DFT results

[DFT-r2SCAN] bare WC(0001), ending in W, recoil ejection of W from the surface, kick along the outward normal to the W atom, which has 3 W-C bonds to the surface and is outermost, 0.88 nm² cell at 0 K: mean length of its W-C bonds to the surface (before the kick) = 2.15 Å, Bader charge of the kicked W (before the kick) = 0.61 e, mean Bader charge of the C bonded to it (before the kick) = -1.23 e